1. Mg2SeTe (R-3m), +0.5% uniaxial strain along [1-100]: PET-OMat-S (machine-learned potential) lowest optical phonon at the zone centre (negative if imaginary) 69.29 cm⁻¹, mean lattice thermal conductivity at 300 K 2.105 W/(m K), lattice thermal conductivity across the c axis at 300 K 2.009 W/(m K), lattice thermal conductivity along the c axis at 300 K 2.297 W/(m K), mean lattice thermal conductivity at 300 K with a single isotope of each element 2.125 W/(m K)
2. YMn2SiP (I4mm): r2SCAN meta-GGA energy of formation -0.84 eV/atom
3. BaPtSn (P-6m2): RPA@r2SCAN (remark: doubtful: it includes the strain energy of another functional's geometry) energy of formation -0.78 eV/atom
4. CoO₃Ta (R-3), fixed CoVO₃ cell: SCAN+rVV10 largest spin moment on one atom 1.897 μB
5. ordered In₀.₅Ga₀.₅P₀.₂₅As₀.₇₅ (P3m1), at a pressure of 6 GPa: HSE12s calculated smallest direct gap 0.944 eV
6. Nb₂Ti (I4/mmm): r2SCAN+D3(BJ)-ATM volume 17.5 Å³/atom
7. O₉Sr₃W₂ (R-3m): r2SCAN+D3(BJ) mean electronic relative permittivity 4.415, long-wavelength refractive index (mean over directions) 2.101, birefringence (extraordinary less ordinary index) -0.114
8. Mg₃S₂Se₃TeZn₃ (Cm): r2SCAN meta-GGA mean electron mass 0.19 m_e
9. Al₃PtTa₂ (P6₃/mmc): DFT (PBEsol) phonon-limited resistivity at 300 K 18.5 μΩ cm
10. LiTlRuH6 (P312): PET-OMat-S (machine-learned potential) shear modulus (Hill average) 10.55 GPa, Young's modulus (Hill average) 28.75 GPa, elastic constant C11 93.01 GPa, elastic constant C12 51.41 GPa, elastic constant C13 9.25 GPa, elastic constant C33 38.57 GPa
11. Ge₂Se₅Sn₄Te (P3m1), -0.5% biaxial strain parallel to (11-20): HSE06 hybrid DFT calculated smallest direct gap 0.483 eV
12. Al₃CuPt₄ (P4/mmm): HSE12s density of states within about 0.2 eV of the Fermi level 0.199 states/eV per atom